DFT results

* GaYbGe (P6<sub>3</sub>/mmc, #194): r2SCAN ΔE<sub>f</sub> -0.67 eV/atom
* WMnLaSrO<sub>6</sub> (I-4, #82): r²SCAN+U ΔE<sub>f</sub> -2.84 eV/atom